Computed values

ordered Mg0.4Hg0.2Zn0.4Te [R3m, no. 160], under an applied pressure of 1 GPa | PBEsol+D3(BJ) | volume: 30 Å³ per atom